{"compound": "thermal ALD of MoSi2 on Mo/Si-terminated tetragonal MoSi2(110) from MoBr4, then SiH4, then H2", "system": "doses: 10 Pa for 2 s then 100 Pa for 10 s then 100 Pa for 10 s, with 5 s purges", "method": "a mean-field microkinetic model on optB88-vdW//rev-vdW-DF2 (worse than guessing on published processes)", "remark": "this model missed its lab check; growth from the precursor alone may be false; self-limited growth; the amount may depend on the film's assumed reach; the outcome rests on a by-product's vapour pressure, which is very unsure", "net Mo gain per ALD cycle at a substrate temperature of 400 °C [atoms/nm²]": 19, "net Si gain per ALD cycle at a substrate temperature of 400 °C [atoms/nm²]": 37}